Within PBEsol ΔSCF on r²SCAN+rVV10 geometries, a Hf atom (in Cl3Hf; bonded to 3 Cl, and to 2 O of the surface) of the adsorbed product of the step O-H* + HfCl4 → O-HfCl3* + HCl on HfO2 (amorphous, 6.7 surface OH per nm²) (coverage 0.84 per nm²) (remark: its lab check passed, but had no case like this; one small patch, and a learned potential made the glass; the product may have lower forms; less sure for a transition metal in a compound) is found to have a core-level Hf 4f7/2 binding-energy shift (relative to the substrate's own line) of 0.64 eV.
Within B2GP-PLYP-D3(BJ)//ωB97X-D3(BJ), the reaction CH2F2(g) → CHF2(g) + H(g) (remark: not checked against measurements) is found to have a bond dissociation energy at 0 K of 4.21 eV.
Hg on Si's site in zinc-blende SiGe [F-43m] (an ordered alloy, net spin 1 μB at charge -1 and 0 μB at charge -2) was studied in HISS (remark: such values missed their lab check), where its relaxation energy (charge -1, from the geometry of charge -2) equals 0.15 eV, its Huang Rhys factor (charge -1, from the geometry of charge -2) equals 9.3, its effective phonon energy (charge -1, along the -1/-2 configuration coordinate) equals 16 meV, its relaxation energy (charge -2, from the geometry of charge -1) equals 0.17 eV, its Huang Rhys factor (charge -2, from the geometry of charge -1) equals 9.1 and its effective phonon energy (charge -2, along the -1/-2 configuration coordinate) equals 18 meV.
Pca2_1 ZrO2:La with 6.25% La on the cation sublattice and 1.56% compensating plus 3.12% uncompensated V_O on the O sublattice (stress-free, one quasi-random Zr30La2O61 cell) was studied in HSE06 (remark: not checked against measurements), where its theoretical band gap (counting any defect levels) equals 1.1 eV.
Within r²SCAN+rVV10, an unsupported 5-cation-layer (111) slab cleaved from ferroelectric o-ZrO2 (Pca21) (polar axis c, with 2 H2O taken up on each face per 46 Å² cell) (remark: not checked against measurements; it may have no barrier to the lower form; only metastable) is found to have a mean bond length of O bound to 3 cations (at the polarization's positive face) of 2.16 Å, a mean Bader charge of O bound to 3 cations (at the polarization's positive face) of -1.34 e, a mean bond length of O bound to 4 cations (at the polarization's positive face) of 2.23 Å, a mean Bader charge of O bound to 4 cations (at the polarization's positive face) of -1.36 e, a mean bond length of OH bound to 1 cation (at the polarization's positive face) of 2.02 Å and a mean Bader charge of OH bound to 1 cation (at the polarization's positive face) of -0.66 e.
An N atom (bonded to 2 H and C, and to Al of the surface) of intact adsorbed tBuNH2 on pristine NiAl (110) facet (coverage 1.08 per nm²) was studied in r²SCAN+rVV10, where its bond length N-H equals 1.02 Å, its bond length N-C equals 1.51 Å, its bond length N-Al (to the surface) equals 2.10 Å and its height above the adsorbate-free surface's top heavy atom equals 2.3 Å.
Within transition-state theory on r²SCAN+rVV10, the reaction Ru(tmm)(CO)3 → Ru(tmm)(CO)2* + CO (Ru(tmm)(CO)3 = tricarbonyl(trimethylenemethane)ruthenium) at a full inhibitor layer of acetylacetone (enol) (bound by Hacac + NH2* → C5H7O2* + NH3; 3.4 per nm²) on amorphous Si3N4 surface with 4.3 NH2 nm⁻² and 4.3 NH nm⁻² (1.16 nm² cell, gas at 10 Pa) (remark: not checked against measurements; from a constrained structure, not a true saddle; its edge-sharing tetrahedra may be unusually reactive; one patch of a glass that a learned potential made; the final products' energy is unknown; the slab has a lower form; with estimated vibrations) is found to have a log10 of the net rate per site in s⁻¹, ignoring competing reactions (150 °C) of -70.2, a log10 of the net rate per site in s⁻¹, ignoring competing reactions (250 °C) of -56.8 and a log10 of the net rate per site in s⁻¹, ignoring competing reactions (350 °C) of -47.7.
The reaction MoCl4* + H2 → MoHCl3* + HCl on non-crystalline SiO2 with 4.1 OH nm⁻², on which O-H* + MoCl5 → O-MoCl4* + HCl has taken place (1.45 nm² cell) was studied in rev-vdW-DF2//r²SCAN+rVV10 (remark: not checked against measurements; from a constrained structure, not a true saddle; one patch of a glass that a learned potential made; the precursor's own reaction is doubtful; the slab has a lower form), where its transition-state energy (relative to the separated reactants) equals 0.89 eV.
Within optB88-vdW on rev-vdW-DF2 geometries, an ordered monolayer of the carboxylic acid C13H23F3O2 (R-COOH → RCOO* + ½ H2, R = 12,12,12-trifluorododecyl) on bare Mo(110) surface (remark: not checked against measurements; a small difference, which magnifies errors; at one density or more, a carboxylate has bent over, and binds through its carbon too) is found to have a reaction energy per added molecule (on going from 3.58 to 4.09 per nm², negative if favourable) of -3.4 eV and a reaction energy per added molecule (on going from 4.09 to 4.77 per nm², negative if favourable) of -3.4 eV.
Within r²SCAN+rVV10, SiH2Cl2 adsorbed on bare Cu(100) (coverage 0.99 per nm², intact) (remark: at best metastable, as a reacted form is lower in r2SCAN+rVV10) is found to have a shortest bond from adsorbate Si to surface Cu of 2.37 Å, a shortest bond from adsorbate Cl to surface Cu of 2.44 Å, a shortest bond from adsorbate H to surface Cu of 1.60 Å, a largest change in Si-H bond length on adsorption of 0.238 Å and a largest change in Si-Cl bond length on adsorption of 0.140 Å.
gaseous CoH(CO)2⁻ (doublet, anion of: dicarbonylhydridocobalt) was studied in ωB97X-D3(BJ), where its zero-point energy equals 0.545 eV, its lowest harmonic wavenumber equals 47 cm-1 and its highest harmonic wavenumber equals 2017 cm-1.
Within HSE06-D3(BJ)//r²SCAN+rVV10, the etch step H2O2(g) → H2O (near the surface, with no covalent bond to it) + O (on its neighbour Si and a further Si), with the surface's Si-Si parted (the first reaction of H2O2 near the Si-Si back bond of (*Ge)(*Si)(*SiH)SiH; Ge in place of one of the site's Si neighbours) on (2×1)-reconstructed Si(100) carrying one H on every dimer atom (1.18 nm² cell) (remark: not checked against measurements) is found to have an adsorption energy before reaction (negative if bound) of -0.25 eV and a reaction energy (from the separated reactants to the product) of -4.78 eV.
the conversion of adsorbed CNC(CH3)NC and adsorbed oxygen into adsorbed CNC(CH2)NC and adsorbed OH on Co(0001) was studied in RPBE//rev-vdW-DF2, where its activation barrier from the separately adsorbed reactants equals 1.77 eV.
Within PBE0-D3(BJ)//ωB97X-D3(BJ), the gas-phase ion-pair formation e⁻ + HfCl2(NMe2)2 → HfCl(NMe2)2⁺ + Cl⁻ + e⁻ (remark: not checked against measurements) is found to have a thermochemical threshold energy at 0 K of 7.86 eV.
wurtzite Al0.67Sc0.33N with Zn on 18.8% of the cation sites and compensating vacancies on 6.25% of the N sites (stress-free, one quasi-random Al23Sc16Zn9N45 cell) was studied in r²SCAN+rVV10, where its mean Born effective charge of Al (perpendicular to c) equals 2.61 e, its mean Born effective charge of Al (along c) equals 2.65 e, its mean Born effective charge of Sc (perpendicular to c) equals 3.00 e, its mean Born effective charge of Sc (along c) equals 3.33 e, its mean Born effective charge of Zn (perpendicular to c) equals 1.63 e and its mean Born effective charge of Zn (along c) equals 1.85 e.
Within ωB97M-V//ωB97X-D3(BJ), the reaction IrH2(g) → IrH(g) + H(g) (remark: not checked against measurements) is found to have a bond dissociation energy at 0 K of 3.02 eV.